Calculated properties

Calculations on CsTlFe₂I₈ [P-3, #147] with r2SCAN+U+rVV10 yield a largest local spin moment inside an integration sphere of 3.82 μ_B.

Calculations on FeTaTe₄ [Pmn2₁, #31] with r2SCAN+rVV10 yield a largest local spin moment inside an integration sphere of 1.92 μ_B, a mean spin-splitting energy over the uppermost 1 eV of the occupied bands of 0.014 eV, a mean spin splitting ⟨ΔE_s⟩ of the empty bands (lowest 1 eV) of 0.009 eV and a ΔE (lowest non-altermagnetic order minus lowest altermagnetic order) of -0.3 meV per magnetic atom.

With DFT-r2SCAN, we obtain for MnPt₃Al [C2/c, #15] a largest local spin moment inside an integration sphere of 3.90 μ_B.

With DFT-r2SCAN, we obtain for La₂Fe [Pnma, #62] a largest local spin moment inside an integration sphere of 2.61 μ_B and a ΔE (lowest non-altermagnetic order minus lowest altermagnetic order) of -11 meV per magnetic atom.